First-principles data

rev-vdW-DF2 gives CuO2Pb (space group P4/nmm) (ε_biax = +1.6% in the (001) plane) a volume of 16.2 Å³/atom. WC predicts that AgAlCu2 (space group P-3m1) has a volume of 13.7 Å³/atom. PBE predicts that hafnium oxide (space group P4_2/nmc) (ε_biax = -1% in the (001) plane) (remark: doubtful) has a hole mass (harmonic mean over directions) of 1.208 m_e. LDA predicts that lithium fluoride (space group F-43m) has an energy relative to the rocksalt structure of 59.50 meV/atom.